At the r2SCAN+rVV10 shifted to the HSE06 gap level, S2 Se1 in P1 shows a refractive index at 589 nm (at 6° from a) of 2.29, a refractive index at 589 nm (at 16° from b) of 2.62 and a refractive index at 589 nm (nearly perpendicular to the ab plane) of 2.66.
According to r2SCAN shifted to the HSE06 gap, F1 Ho1 Mo1 O4 in P2₁/c has a refractive index at 589 nm (at 27° from c) of 1.96, a refractive index at 589 nm (at 50° from a) of 2.01 and a refractive index at 589 nm (along b) of 2.03.